Calculations on an Ag vacancy in Ag2NO3Br (Pnma) (site 4c at 0.26 0.25 0.97) with r2SCAN with HSE06 band edges (remark: further charges may be stable; By its imaginary polar vibration the perfect crystal would distort at 0 K, and these numbers are for the undistorted form) yield a zero-phonon line for electron capture in charge state 0 of 2.15 eV, a relaxation energy for electron capture in charge state 0 of 0.83 eV, an average phonon energy for electron capture in charge state 0 of 50 meV, a classical nonradiative multiphonon (NMP) barrier for electron capture in charge state 0 of 0.53 eV, an emission maximum assuming radiative electron capture by a center of charge 0 of 1.32 eV and a PL FWHM (300 K, electron capture, initial charge 0) of 0.55 eV.

With r2SCAN with HSE06 band edges, we obtain for a Sc-for-Hf substitution in tetragonal hafnium oxide a zero-phonon line for electron capture in charge state 0 of 5.57 eV, a relaxation energy for electron capture in charge state 0 of 1.64 eV, an average phonon energy for electron capture in charge state 0 of 46 meV, a Huang–Rhys factor (lower bound) for electron capture in the 0 charge state of 35.8, a classical nonradiative multiphonon (NMP) barrier for electron capture in charge state 0 of 2.35 eV and an emission maximum assuming radiative electron capture by a center of charge 0 of 3.93 eV.

Calculations on a F-for-Se substitution in ordered W0.5Mo0.5Se2 (P-6m2) (site 2i at 2/3 1/3 0.37) with r2SCAN+rVV10 with HSE06 band edges yield a zero-phonon line for electron capture in charge state +1 of 0.89 eV, a relaxation energy for electron capture in charge state +1 of 0.29 eV, an average phonon energy for electron capture in charge state +1 of 24 meV, a Huang–Rhys factor (lower bound) for electron capture in the +1 charge state of 12.4, a classical nonradiative multiphonon (NMP) barrier for electron capture in charge state +1 of 0.30 eV and an emission maximum assuming radiative electron capture by a center of charge +1 of 0.60 eV.

Calculations on Sb on Sn's site in TiSn3O8 (Immm) (site 2b at 0 0.5 0.5) with DD-RSH-CAM (remark: further charges may be stable) yield a zero-phonon energy for hole capture at a centre of charge 0 of 3.57 eV, a reorganisation energy λ for hole capture by a centre of charge 0 of 0.97 eV, a mean phonon energy Eph for capture of a hole by the 0 charge state of 79 meV, a lower limit of the Huang-Rhys parameter for hole capture at q = 0 of 12.3, a classical barrier ΔEb for non-radiative hole capture in the 0 charge state of 1.76 eV and a free-to-bound emission peak (radiative hole capture, initial q = 0) of 2.61 eV.

With r2SCAN+rVV10 with HSE06 band edges, we obtain for a C-for-P substitution in ZnSr2P2 (Cmc21) (site 4a at 0 0.17 0.72) a zero-phonon line for electron capture in charge state 0 of 1.12 eV, a relaxation energy for electron capture in charge state 0 of 0.36 eV, an average phonon energy for electron capture in charge state 0 of 23 meV, a Huang–Rhys factor (lower bound) for electron capture in the 0 charge state of 15.4, a classical nonradiative multiphonon (NMP) barrier for electron capture in charge state 0 of 0.40 eV and an emission maximum assuming radiative electron capture by a center of charge 0 of 0.76 eV.

Calculations on a Cr-for-Zr substitution in PZT 25/75 (I4mm) with r2SCAN with HSE06 band edges yield a zero-phonon line for electron capture in charge state 0 of 2.14 eV, a relaxation energy for electron capture in charge state 0 of 1.08 eV, an average phonon energy for electron capture in charge state 0 of 72 meV, a classical nonradiative multiphonon (NMP) barrier for electron capture in charge state 0 of 0.26 eV, an emission maximum assuming radiative electron capture by a center of charge 0 of 1.06 eV and a PL FWHM (300 K, electron capture, initial charge 0) of 0.70 eV.

With r2SCAN+rVV10 with HSE06 band edges, we obtain for Sr on Rb's site in RbTi2Br9 (P2/c) (remark: further charges may be stable) a zero-phonon energy for hole capture at a centre of charge 0 of 1.84 eV, a reorganisation energy λ for hole capture by a centre of charge 0 of 0.34 eV, a mean phonon energy Eph for capture of a hole by the 0 charge state of 29 meV, a lower limit of the Huang-Rhys parameter for hole capture at q = 0 of 11.8, a classical barrier ΔEb for non-radiative hole capture in the 0 charge state of 1.65 eV and a free-to-bound emission peak (radiative hole capture, initial q = 0) of 1.50 eV.

Calculations on Dy on Mg's site in Mg2VN3 (Cmc21) with r2SCAN with HSE06 band edges (remark: further charges may be stable) yield a zero-phonon energy for hole capture at a centre of charge 0 of 2.58 eV, a reorganisation energy λ for hole capture by a centre of charge 0 of 0.45 eV, a mean phonon energy Eph for capture of a hole by the 0 charge state of 82 meV, a lower limit of the Huang-Rhys parameter for hole capture at q = 0 of 5.5, a classical barrier ΔEb for non-radiative hole capture in the 0 charge state of 2.53 eV and a free-to-bound emission peak (radiative hole capture, initial q = 0) of 2.13 eV.

Calculations on an interstitial H atom in strontium zinc tungstate (P21/c) with r2SCAN with HSE06 band edges (remark: The perfect crystal gains by a distortion that a defect or a carrier set off in another calculation, so it is probably unstable at 0 K, and these numbers are for the undistorted form) yield a zero-phonon energy for hole capture at a centre of charge 0 of 3.66 eV, a reorganisation energy λ for hole capture by a centre of charge 0 of 0.98 eV, a mean phonon energy Eph for capture of a hole by the 0 charge state of 73 meV, a lower limit of the Huang-Rhys parameter for hole capture at q = 0 of 13.5, a classical barrier ΔEb for non-radiative hole capture in the 0 charge state of 1.84 eV and a free-to-bound emission peak (radiative hole capture, initial q = 0) of 2.68 eV.

Calculations on a Ti interstitial in Ti7Zr5O24 (Pc) with r2SCAN with HSE06 band edges (remark: further charges may be stable) yield a zero-phonon energy for hole capture at a centre of charge +3 of 3.53 eV, a reorganisation energy λ for hole capture by a centre of charge +3 of 0.88 eV, a mean phonon energy Eph for capture of a hole by the +3 charge state of 76 meV, a lower limit of the Huang-Rhys parameter for hole capture at q = +3 of 11.7, a classical barrier ΔEb for non-radiative hole capture in the +3 charge state of 1.98 eV and a free-to-bound emission peak (radiative hole capture, initial q = +3) of 2.65 eV.

With r2SCAN+rVV10 with HSE06 band edges, we obtain for interstitial Ta in h-BN (P63/mmc) a zero-phonon energy for hole capture at a centre of charge 0 of 2.98 eV, a reorganisation energy λ for hole capture by a centre of charge 0 of 0.49 eV, a mean phonon energy Eph for capture of a hole by the 0 charge state of 104 meV, a lower limit of the Huang-Rhys parameter for hole capture at q = 0 of 4.7, a classical barrier ΔEb for non-radiative hole capture in the 0 charge state of 3.16 eV and a free-to-bound emission peak (radiative hole capture, initial q = 0) of 2.49 eV.

Calculations on a N-for-O substitution in GaInO3 II (site 2b at 0 0 0.25) with hybrid DFT (HSE06) yield a zero-phonon energy for hole capture at a centre of charge -1 of 2.73 eV, a reorganisation energy λ for hole capture by a centre of charge -1 of 1.46 eV, a mean phonon energy Eph for capture of a hole by the -1 charge state of 46 meV, a lower limit of the Huang-Rhys parameter for hole capture at q = -1 of 31.8, a classical barrier ΔEb for non-radiative hole capture in the -1 charge state of 0.27 eV and a free-to-bound emission peak (radiative hole capture, initial q = -1) of 1.27 eV.

Calculations on an O vacancy in trigonal hafnium molybdate (P-31c) (site 12i at 0.16 0.5 0.13) with r2SCAN+rVV10 with HSE06 band edges (remark: further charges may be stable) yield a zero-phonon energy for hole capture at a centre of charge +1 of 3.16 eV, a reorganisation energy λ for hole capture by a centre of charge +1 of 1.26 eV, a mean phonon energy Eph for capture of a hole by the +1 charge state of 85 meV, a lower limit of the Huang-Rhys parameter for hole capture at q = +1 of 14.9, a classical barrier ΔEb for non-radiative hole capture in the +1 charge state of 0.71 eV and a free-to-bound emission peak (radiative hole capture, initial q = +1) of 1.90 eV.

Calculations on interstitial O in Al2O3 (Pna21) with r2SCAN with HSE06 band edges (remark: further charges may be stable) yield a zero-phonon energy for hole capture at a centre of charge -1 of 3.92 eV, a reorganisation energy λ for hole capture by a centre of charge -1 of 2.68 eV, a mean phonon energy Eph for capture of a hole by the -1 charge state of 45 meV, a lower limit of the Huang-Rhys parameter for hole capture at q = -1 of 59.4, a classical barrier ΔEb for non-radiative hole capture in the -1 charge state of 0.14 eV and a free-to-bound emission peak (radiative hole capture, initial q = -1) of 1.24 eV.

With r2SCAN+rVV10 with HSE06 band edges, we obtain for a Ni-for-Sr substitution in Sr4SbAsO (I4mm) (site 4b at 0 0.5 0.16) a zero-phonon line for electron capture in charge state 0 of 1.24 eV, a relaxation energy for electron capture in charge state 0 of 0.38 eV, an average phonon energy for electron capture in charge state 0 of 27 meV, a Huang–Rhys factor (lower bound) for electron capture in the 0 charge state of 14.4, a classical nonradiative multiphonon (NMP) barrier for electron capture in charge state 0 of 0.48 eV and an emission maximum assuming radiative electron capture by a center of charge 0 of 0.86 eV.

With r2SCAN with HSE06 band edges, we obtain for a N vacancy in Zn2GeSiN4 (I-4) a zero-phonon energy for hole capture at a centre of charge 0 of 3.13 eV, a reorganisation energy λ for hole capture by a centre of charge 0 of 0.67 eV, a mean phonon energy Eph for capture of a hole by the 0 charge state of 58 meV, a lower limit of the Huang-Rhys parameter for hole capture at q = 0 of 11.5, a classical barrier ΔEb for non-radiative hole capture in the 0 charge state of 2.26 eV and a free-to-bound emission peak (radiative hole capture, initial q = 0) of 2.46 eV.